DFT results

| Compound | Symmetry | Case | Method | Remark | Electron affinity (EA) [eV] | lab value |
|---|---|---|---|---|---|---|
| rhombohedral indium(II) telluride | R3m, rhombohedral | nanosheet, thickness 1 layer | PBE+D3(BJ) | - | 3.9 | - |
| monoclinic Ge2STe(010) slab | Cm, monoclinic | thickness t = 8.0 Å | PBEsol | - | 4.1 | - |
| tetragonal Sr2TiSnO6(100) slab | I4/m, tetragonal | thickness t = 11.2 Å | SCAN | - | 3.5 | - |
| orthorhombic plumbous iodide | Cmce, orthorhombic | nanosheet, 2 layers thick | rSCAN | - | 3.8 | - |
| tungsten(IV) sulfide | - | neutral tungsten vacancy defect in a sheet, 36-atom host supercell | PBE | - | 5.4 | - |
| orthorhombic hafnium(IV) oxide(001) slab | Pbca, orthorhombic | thickness t = 15.1 Å | HSE06@PBE | - | 3.4 | HfO2 (phase not stated): electron affinity 2.5 eV |
| CaCd2P2 | P-3m1 | (11-20) surface, 4.3 Å film | PBE0@PBE | - | 3.0 | - |
| CaZn2As2 | P-3m1 | (11-20) surface, 8.4 Å film | HSE06@PBE | - | 3.0 | - |
| monoclinic W2MoS4Se2 | Cm, monoclinic | nanosheet, 2 layers thick | PBE+D3(BJ) | doubtful | 4.4 | - |
| fluorite CdF2 | Fm-3m | (111) surface, 6.2 Å film | WC | - | 5.0 | CdF2 (fluorite, Fm-3m): electron affinity 4 eV (single crystal, photoemission yield) |
| trigonal HfOTe(11-20) slab | P3m1, trigonal | thickness t = 5.3 Å | optB88-vdW | - | 4.3 | - |
| monoclinic In4P3As(010) slab | Cm, monoclinic | thickness t = 4.2 Å | r2SCAN | - | 3.5 | - |
| orthorhombic Cd2Hg2ZnS5(100) slab | Imm2, orthorhombic | thickness t = 8.1 Å | rSCAN | - | 4.5 | - |
| GeSb2Se4 | - | sheet | rev-vdW-DF2 | doubtful | 5.8 | - |
| tetragonal PbSnO2 | P4mm, tetragonal | nanosheet, 3 layers thick | LDA | doubtful | 5.5 | - |
| trigonal Ga2AlP2Sb(11-20) slab | P3m1, trigonal | thickness t = 8.1 Å | PBEsol | - | 4.1 | - |